Calculated properties

compound, symmetry, functional, remark, energy of mixing from Ag2O and Ag2S in the Pn-3m structure [meV/atom]
Ag4SO, P-43m, PBE+D3(BJ), doubtful: it includes the strain energy of another functional's geometry, -18.51